{"formula": "Ta2Nb9", "sg": "C2/m", "xc": "PET-OMAD-S (machine-learned potential)", "volume [Å³/atom]": 18}
{"formula": "Zr2Ba2O5", "sg": "P4/mmm, tetragonal", "xc": "r2SCAN", "lattice constant a [Å]": 4.206, "lattice constant c [Å]": 8.301, "density [g/cm³]": 6.073, "mean distance to the nearest neighbour [Å]": 2.290}